DFT results

crystal  space group  case  method  result
BiSbSiZn  I212121  -  PBEsol  formation energy per atom 0.16 eV per atom
Hf4Ru3Zn  P4/mmm  -  SevenNet-l3i5 (machine-learned potential)  mean atomic volume 17.4 Å³/atom
Al5Ga3N7P  P3m1  -  PBEsol  formation energy per atom -0.94 eV per atom
BeSe5Zn4  I-4  lattice fixed to that of BeCd4Se5  DD-r2SCANH  calculated lowest direct bandgap 2.180 eV